| compound | space group | case | theory | remark | surface energy σ [J/m^2] |
|---|---|---|---|---|---|
| orthorhombic Co2Ni3As2 | Ibam | (110) slab, 10.0 Å film | LDA | doubtful: it includes the strain energy of another functional's geometry | 1.9 |